1. Si(100)-(2×1):H with one H on each dimer atom, etch step (*Ge)(*Si)(*SiH)SiF + HF(g) → (*Ge)(*Si)SiF2 + *SiH2 (HF breaking the Si-Si dimer bond; Ge in place of one of the site's Si neighbours), 1.18 nm² cell: HSE06-D3(BJ)//r²SCAN+rVV10 (remark: not checked against measurements) adsorption energy of the unreacted molecule (negative = exothermic) -0.32 eV, energy change from the separated reactants to the product -1.38 eV